DD-PBE0 gives a peroxide defect formed by hole self-trapping (charge state +2) in amorphous In-Ga-Zn-O (In:Ga:Zn = 2:1:3) (location: within a few Å of O (VBM site), original bonds: Zn 1.89 Å, Zn 1.92 Å, Zn 1.96 Å, In 2.11 Å) (remark: a learned potential made the glass; not checked against measurements, and a related check on crystals missed; a single hole may be bound too weakly; one site in one model) an effective correlation energy U_eff of -1.33 eV.

RPBE predicts that an adsorbed gold cluster of 6 atoms on clean distorted cubic TaN(100) (lowest-lying isomer found, unreacted with the support) (remark: the same calculation in r2SCAN+rVV10 missed its lab check; the thin slab's layers came apart, and that gain counts as binding; a larger cell may hold a lower, longer shape; a cluster reacted with the surface in this method; a soft, vacancy-free slab, unlike the real crystal) has a dissociation energy for loss of one atom as an isolated adatom of 0.10 eV and a reaction energy for dissociation into adsorbed fragments of 4 and 2 atoms of 0.73 eV.

DFT (r2SCAN) gives a Ga atom (bonded to 6 O; 3.98 Å from the defect) at interstitial H (charge +1; as a hydroxyl; nearest metals Ga at 2.4 Å, Ga at 2.5 Å, Ga at 2.7 Å, Ga at 3.1 Å and Ga at 3.3 Å) in Ga₂O₃ with an amorphous structure (remark: such values missed their lab check; a learned potential made the glass; includes a lasting rearrangement of the glass) a nuclear quadrupole coupling constant C_Q of ⁷¹Ga of -11.1 MHz and an EFG tensor asymmetry of 0.65.

DFT (PBEsol) predicts that the solute Si on the (0001) surface of Ru (P63/mmc) (unreconstructed, with the B step (close-packed, with a triangular microfacet), on the vicinal (01-19) surface with terraces 10.5 Å wide on average, between A and B steps in turn, one Si per 8.1 Å of step, with Si in place of a top-layer Ru atom in the terrace's middle) has a vertical distance above the unrelaxed terrace plane of -0.10 Å and a shortest Si-Ru interatomic distance of 2.57 Å.